compound; space group; system; method; remark; surface energy σ [J m⁻²]
LiGaS2; I-42d; (110) surface, 10.0 Å film; MS2; doubtful: it includes the strain energy of another functional's geometry; 0.57